Simulation summary

Task: estimate the r²SCAN result for GdYPd6In [P3m1].
Answer: energy of mixing from Gd2Pd6In and Y2Pd6In in the P-3m1 structure 0.013 meV/atom, Poisson's ratio (Hill average) 0.413, longitudinal speed of sound in a polycrystal 3.910 km/s, transverse speed of sound in a polycrystal 1.507 km/s and elastic Debye temperature 191.1 K